formula & space group & case & functional & remark & surface energy [J/m²] \\
\hline
CaNi$_4$Ge$_6$ & I$\bar{4}$2m & (001) face, film 8.7 angstroms in thickness & r2SCAN+rVV10 & - & 0.9 \\
MnCoNi$_2$ & I4/mmm & (100) face, film 5.2 angstroms in thickness & DFT-LDA & doubtful: it includes the strain energy of another functional's geometry & 3.4 \\
LuBiO$_3$ & Pnma & (100) face, film 6.1 angstroms in thickness & GGA-PBEsol & - & 0.9 \\
Sr$_2$P$_2$O$_7$ & C2/m & (110) face, film 11.4 angstroms in thickness & GGA-PBEsol & - & 0.5 \\
Ca$_3$Au$_4$Ge$_2$ & C2/m & (001) face, film 15.9 angstroms in thickness & GGA-PBEsol & - & 0.7 \\
Ti5Se4 & I4/m & (110) surface, 6.8 Å film & r²SCAN & - & 0.6 \\
SrCu$_3$Ge$_2$ & C2/m & (110) face, film 11.6 angstroms in thickness & WC & doubtful: it includes the strain energy of another functional's geometry & 1.3 \\
V$_6$Mo & R$\bar{3}$ & (11$\bar{2}$0) face, film 5.6 angstroms in thickness & r2SCAN+SOC & - & 3.2 \\
SrZrO3 & C2/c & (001) surface, 11.1 Å film & rSCAN & doubtful: it includes the strain energy of another functional's geometry & 1.1 \\
Ta$_2$Cr & I4/mmm & (001) face, film 4.8 angstroms in thickness & r²SCAN & - & 2.8 \\
Ag$_4$SnSe$_5$ & I4/m & (001) face, film 10.9 angstroms in thickness & MACE-MPA-0 (machine-learned potential) & - & 0.2 \\
Li2RuSnO6 & Pnn2 & (100) face, 9.8 Å film & MACE-MPA-0 (machine-learned potential) & - & 0.5 \\
BaBePH & P3m1 & (11$\bar{2}$0) face, film 9.9 angstroms in thickness & rVV10+SOC & - & 0.7 \\
SrAl$_2$As$_2$ & P6$_3$/mmc & (11$\bar{2}$0) face, film 6.0 angstroms in thickness & r²SCAN & - & 0.9 \\
MgTiZn2 & Fm-3m & (110) surface, 11.1 Å film & DFT-LDA & doubtful: it includes the strain energy of another functional's geometry & 1.5 \\
Mg$_2$Pd$_2$Ga$_3$ & C2/m & (001) face, film 18.6 angstroms in thickness & r²SCAN & - & 1.3 \\
ordered K$_{0.5}$Li$_{0.5}$CuCl$_2$ & I222 & (001) face, film 4.0 angstroms in thickness & rev-vdW-DF2 & doubtful: it includes the strain energy of another functional's geometry & 0.2 \\
NbNiAs & Pnma & (001) surface, 14.4 Å film & BLYP & doubtful: it includes the strain energy of another functional's geometry & 1.0 \\
Li4OBr2 & I4/mmm & (100) surface, 7.8 Å film & r2SCAN+D3(BJ)-ATM & - & 0.5 \\
Sc$_5$S$_6$ & C2/m & (010) face, film 16.3 angstroms in thickness & PET-OMat-S (machine-learned potential) & - & 1.4 \\
Cr$_4$Fe & C2/m & (100) face, film 11.5 angstroms in thickness & GGA-PBEsol & - & 4.0 \\
Ba2RuO2Se2 & C2/m & (010) surface, 10.0 Å film & SevenNet-0 (machine-learned potential) & - & 0.4 \\
NbFeGe & Pnma & (001) face, film 10.5 angstroms in thickness & vdW-DF & doubtful: it includes the strain energy of another functional's geometry & 1.7 \\
BaMgAsF & P4/nmm & (100) surface, 10.9 Å film & r²SCAN & - & 0.8 \\
Ta$_4$NbW & P4/mmm & (110) face, film 4.6 angstroms in thickness & HSE & doubtful: it includes the strain energy of another functional's geometry & 2.7 \\
Ba$_2$PdSn$_6$ & P$\bar{3}$m1 & (10$\bar{1}$0) face, film 11.9 angstroms in thickness & HSE & doubtful: it includes the strain energy of another functional's geometry & 0.3 \\
Rb2LiAlH6 & Fm-3m & (110) surface, 11.3 Å film & TM & doubtful: it includes the strain energy of another functional's geometry & 0.5 \\
Pb$_2$OF$_2$ & P4$_2$/nmc & (100) face, film 8.2 angstroms in thickness & DFT-LDA & doubtful: it includes the strain energy of another functional's geometry & 0.4 \\
ZrTaC$_2$ & P4/nmm & (001) face, film 9.1 angstroms in thickness & r2SCAN+SOC & - & 1.6 \\
Li$_2$TiN$_2$ & P$\bar{3}$m1 & (11$\bar{2}$0) face, film 6.1 angstroms in thickness & HSE & - & 1.5 \\
LaYInGa & P4mm & (110) face, film 10.4 angstroms in thickness & optPBE-vdW & doubtful: it includes the strain energy of another functional's geometry & 1.0 \\
BeCd$_2$O$_3$ & Cmc2$_1$ & (110) face, film 10.0 angstroms in thickness & r2SCAN+D3(BJ)-ATM & - & 2.1 \\